Calculated properties

We ran PBEsol on KBaBi (F-43m) and found that its compression modulus is 19 GPa.